According to HSE06 on r2SCAN geometries, a Ga atom (neighbours O at 1.84, 1.88 and 1.91 Å; nearest metal Zn at 2.68 Å; 1.57 Å from the defect) with the most spin in its sphere at an O vacancy (charge +1; the missing O was bonded to 1 In, 1 Ga and 1 Zn; nearest metals Ga at 1.6 Å, Zn at 2.4 Å, In at 3.3 Å, Zn at 3.3 Å and Zn at 3.4 Å) in InGaZnO4 (amorphous, low density, 5.24 g/cm³) (remark: not checked against measurements; a learned potential made the glass; this method's Ga and In couplings were 30 to 70% too small in two measured radicals; the isotropic part lacks core polarization; this form is never the stable one in HSE06) has a ⁶⁹Ga isotropic hyperfine coupling constant of 2630 MHz, a principal hyperfine parameter Aii(⁶⁹Ga), smallest by absolute value of 2551 MHz, an intermediate-magnitude principal component of the gallium-69 hyperfine interaction of 2557 MHz and a principal value of A(⁶⁹Ga) with the largest magnitude of 2782 MHz.

According to r2SCAN meta-GGA, a Ga atom (neighbours O at 1.83, 1.90, 2.06 and 2.10 Å; nearest metal Ga at 2.76 Å; 1.48 Å from the defect) with the most spin in its sphere at an O vacancy (charge +1; the missing O was bonded to 3 Ga; nearest metals Ga at 1.5 Å, Ga at 1.9 Å, Ga at 2.2 Å, Ga at 3.2 Å and Ga at 3.6 Å) in a-GaZnO (Ga:Zn = 5:1) (remark: not checked against measurements; a learned potential made the glass; this method's Ga and In couplings were 30 to 70% too small in two measured radicals; the isotropic part lacks core polarization; this form is never the stable one in HSE06) has a ⁶⁹Ga isotropic hyperfine coupling constant of 1490 MHz, a principal hyperfine parameter Aii(⁶⁹Ga), smallest by absolute value of 1442 MHz, an intermediate-magnitude principal component of the gallium-69 hyperfine interaction of 1445 MHz and a principal value of A(⁶⁹Ga) with the largest magnitude of 1584 MHz.

At the r2SCAN meta-GGA level, a Ga atom (neighbours O at 1.87, 1.90, 1.99 and 2.01 Å; nearest metal Ga at 2.75 Å; 2.1 Å from the defect) with the most spin in its sphere at interstitial H (charge 0; as a hydroxyl; nearest metals Ga at 2.1 Å, Ga at 2.5 Å, Ga at 2.6 Å, Ga at 3.0 Å and Ga at 3.0 Å) in amorphous Ga2O3 (remark: not checked against measurements; a learned potential made the glass; it may ionize in a larger cell; this method's Ga and In couplings were 30 to 70% too small in two measured radicals; the isotropic part lacks core polarization; this form is never the stable one in HSE06) shows a ⁶⁹Ga isotropic hyperfine coupling constant of 2474 MHz, a principal hyperfine parameter Aii(⁶⁹Ga), smallest by absolute value of 2410 MHz, an intermediate-magnitude principal component of the gallium-69 hyperfine interaction of 2412 MHz and a principal value of A(⁶⁹Ga) with the largest magnitude of 2600 MHz.

According to HSE06 on r2SCAN geometries, a Ga atom (neighbours O at 1.82, 1.86 and 1.94 Å; nearest metal Zn at 2.96 Å; 1.9 Å from the defect) with the most spin in its sphere at an O vacancy (charge +1; the missing O was bonded to 2 Ga and 1 Zn; nearest metals Ga at 1.9 Å, Zn at 2.0 Å, Ga at 2.2 Å, Ga at 3.2 Å and Ga at 3.5 Å) in a-GaZnO (Ga:Zn = 2:1) (remark: not checked against measurements; a learned potential made the glass; this method's Ga and In couplings were 30 to 70% too small in two measured radicals; the isotropic part lacks core polarization; this form is never the stable one in HSE06) has a ⁶⁹Ga isotropic hyperfine coupling constant of 2806 MHz, a principal hyperfine parameter Aii(⁶⁹Ga), smallest by absolute value of 2725 MHz, an intermediate-magnitude principal component of the gallium-69 hyperfine interaction of 2727 MHz and a principal value of A(⁶⁹Ga) with the largest magnitude of 2966 MHz.

According to LAK on r2SCAN geometries, a Ga atom (neighbours O at 1.82, 1.82, 1.87 and 1.88 Å; nearest metal Ga at 3.08 Å; 4.44 Å from the defect) at interstitial H (charge 0; as H on metal; nearest metals Zn at 1.9 Å, Ga at 2.7 Å, Ga at 3.0 Å, Ga at 3.2 Å and Zn at 3.4 Å) in amorphous 1:2:1 indium-gallium-zinc oxide (remark: a learned potential made the glass; the structure isn't a minimum in HSE06; the isotropic part lacks core polarization; this form is never the stable one in HSE06) has a ⁶⁹Ga isotropic hyperfine coupling constant of 19.9 MHz, a principal hyperfine parameter Aii(⁶⁹Ga), smallest by absolute value of 17.1 MHz, an intermediate-magnitude principal component of the gallium-69 hyperfine interaction of 17.4 MHz and a principal value of A(⁶⁹Ga) with the largest magnitude of 25.3 MHz.

According to HSE06 on r2SCAN geometries, a Ga atom (neighbours O at 1.82, 1.88 and 1.89 Å; nearest metal Zn at 3.16 Å; 1.81 Å from the defect) with the most spin in its sphere at an O vacancy (charge +1; the missing O was bonded to 2 Ga and 1 Zn; nearest metals Ga at 1.8 Å, Zn at 2.1 Å, Ga at 2.6 Å, Zn at 3.2 Å and Ga at 3.5 Å) in a-GaZnO (Ga:Zn = 1:1) (remark: not checked against measurements; a learned potential made the glass; this method's Ga and In couplings were 30 to 70% too small in two measured radicals; the isotropic part lacks core polarization; this form is never the stable one in HSE06) has a ⁶⁹Ga isotropic hyperfine coupling constant of 2322 MHz, a principal hyperfine parameter Aii(⁶⁹Ga), smallest by absolute value of 2245 MHz, an intermediate-magnitude principal component of the gallium-69 hyperfine interaction of 2246 MHz and a principal value of A(⁶⁹Ga) with the largest magnitude of 2476 MHz.

According to HSE06 on r2SCAN geometries, a Ga atom (neighbours O at 1.88, 1.90, 1.94 and 2.13 Å; nearest metal In at 3.00 Å; 1.93 Å from the defect) at an O vacancy (charge +1; the missing O was bonded to 1 In and 2 Ga; nearest metals Ga at 1.5 Å, Ga at 1.9 Å, In at 2.4 Å, Ga at 3.5 Å and Ga at 3.5 Å) in a-InGaO (In:Ga = 1:2) (remark: not checked against measurements; a learned potential made the glass; this method's Ga and In couplings were 30 to 70% too small in two measured radicals; the isotropic part lacks core polarization; this form is never the stable one in HSE06) has a ⁶⁹Ga isotropic hyperfine coupling constant of 489 MHz, a principal hyperfine parameter Aii(⁶⁹Ga), smallest by absolute value of 457 MHz, an intermediate-magnitude principal component of the gallium-69 hyperfine interaction of 459 MHz and a principal value of A(⁶⁹Ga) with the largest magnitude of 552 MHz.

At the HSE06 on r2SCAN geometries level, a Ga atom (neighbours O at 1.83, 1.84, 1.85 and 1.87 Å; H at 2.13 Å; nearest metal Ga at 2.78 Å; 2.13 Å from the defect) at interstitial H (charge 0; as H on metal; nearest metals Ga at 2.1 Å, Ga at 2.2 Å, Ga at 2.9 Å, Ga at 2.9 Å and In at 3.1 Å) in amorphous In-Ga oxide (In:Ga = 1:5) (remark: a learned potential made the glass; the structure isn't a minimum in HSE06; this method's Ga and In couplings were 30 to 70% too small in two measured radicals; the isotropic part lacks core polarization; this form is never the stable one in HSE06) shows a ⁶⁹Ga isotropic hyperfine coupling constant of -101 MHz, a principal hyperfine parameter Aii(⁶⁹Ga), smallest by absolute value of -93.0 MHz, an intermediate-magnitude principal component of the gallium-69 hyperfine interaction of -103 MHz and a principal value of A(⁶⁹Ga) with the largest magnitude of -107 MHz.

At the LAK on r2SCAN geometries level, a Ga atom (neighbours O at 1.81, 1.81 and 1.86 Å; nearest metal In at 2.83 Å; 3.08 Å from the defect) at an O vacancy holding one H (charge 0; as H on metal; the missing O was bonded to 3 Ga; nearest metals Ga at 1.8 Å, Ga at 2.0 Å, Ga at 2.3 Å, In at 2.9 Å and Zn at 3.1 Å) in amorphous 1:4:1 indium-gallium-zinc oxide (remark: not checked against measurements; a learned potential made the glass; the structure isn't a minimum in HSE06; the isotropic part lacks core polarization; this form is never the stable one in HSE06) shows a ⁶⁹Ga isotropic hyperfine coupling constant of 233 MHz, a principal hyperfine parameter Aii(⁶⁹Ga), smallest by absolute value of 195 MHz, an intermediate-magnitude principal component of the gallium-69 hyperfine interaction of 198 MHz and a principal value of A(⁶⁹Ga) with the largest magnitude of 305 MHz.

According to HSE06 on r2SCAN geometries, a Ga atom (neighbours O at 1.87, 1.88, 2.08 and 2.09 Å; nearest metal Zn at 2.85 Å; 1.94 Å from the defect) with the most spin in its sphere at an O vacancy (charge +1; the missing O was bonded to 1 Ga and 3 Zn; nearest metals Ga at 1.9 Å, Zn at 2.2 Å, Zn at 2.3 Å, Zn at 2.5 Å and Zn at 3.5 Å) in a-GaZnO (Ga:Zn = 1:2) (remark: not checked against measurements; a learned potential made the glass; it may ionize in a larger cell; this method's Ga and In couplings were 30 to 70% too small in two measured radicals; the isotropic part lacks core polarization; this form is never the stable one in HSE06) has a ⁶⁹Ga isotropic hyperfine coupling constant of 2682 MHz, a principal hyperfine parameter Aii(⁶⁹Ga), smallest by absolute value of 2623 MHz, an intermediate-magnitude principal component of the gallium-69 hyperfine interaction of 2626 MHz and a principal value of A(⁶⁹Ga) with the largest magnitude of 2797 MHz.

According to LAK on r2SCAN geometries, a Ga atom (neighbours O at 1.80, 1.85 and 1.86 Å; nearest metal In at 2.95 Å; 1.65 Å from the defect) with the most spin in its sphere at an O vacancy (charge +1; the missing O was bonded to 2 In and 1 Ga; nearest metals Ga at 1.7 Å, In at 1.9 Å, In at 2.7 Å, Ga at 3.1 Å and Ga at 3.2 Å) in a-InGaO (In:Ga = 1:1) (remark: not checked against measurements; a learned potential made the glass; the isotropic part lacks core polarization; this form is never the stable one in HSE06) has a ⁶⁹Ga isotropic hyperfine coupling constant of 1362 MHz, a principal hyperfine parameter Aii(⁶⁹Ga), smallest by absolute value of 1294 MHz, an intermediate-magnitude principal component of the gallium-69 hyperfine interaction of 1296 MHz and a principal value of A(⁶⁹Ga) with the largest magnitude of 1497 MHz.

According to LAK on r2SCAN geometries, a Ga atom (neighbours O at 1.85, 1.88, 1.92, 1.98 and 2.04 Å; nearest metal Zn at 2.78 Å; 4.06 Å from the defect) at an O vacancy (charge +1; the missing O was bonded to 2 Ga and 1 Zn; nearest metals Ga at 1.7 Å, Ga at 1.8 Å, Zn at 2.6 Å, Zn at 3.2 Å and Ga at 3.3 Å) in amorphous In-Ga-Zn oxide (In:Ga:Zn = 1:3:6) (remark: not checked against measurements; a learned potential made the glass; the isotropic part lacks core polarization; this form is never the stable one in HSE06) has a ⁶⁹Ga isotropic hyperfine coupling constant of -21.2 MHz, a principal hyperfine parameter Aii(⁶⁹Ga), smallest by absolute value of -20.8 MHz, an intermediate-magnitude principal component of the gallium-69 hyperfine interaction of -21.3 MHz and a principal value of A(⁶⁹Ga) with the largest magnitude of -21.7 MHz.